Calculated properties

Within PBEsol ΔSCF on r2SCAN+rVV10 geometries, a C atom (in C13H17HfO; bonded to 3 H and C; one of 2 alike) of the adsorbed product of the step O-H* + Hf(MeCp)2Me(OMe) → O-Hf(MeCp)2(OMe)* + CH4 on low-cristobalite SiO2 (101) facet terminated by single silanols at 4.9/nm² (areal coverage of 0.61 per square nanometer) (remark: its lab check passed, but had no case like this; the product may have lower forms) is found to have a C 1s core-electron binding energy (CEBE) from the adsorbate-free substrate's vacuum level on a scale anchored to one measured line of 290.21 eV.